DFT results

PBE0-D3(BJ) gives the gas-phase reaction ZnMe2(PH3) → ZnMe2 + PH3 (remark: a ligand is only loosely held) a r(Zn-P), leaving ligand, reactant geometry of 3.104 Å, a Wiberg-Mayer bond order to the leaving group (total) of 0.04, a QTAIM charge of the leaving ligand in the reactant of 0.03 e and a bond snapping energy (electronic, unrelaxed fragments) of 16 kJ/mol.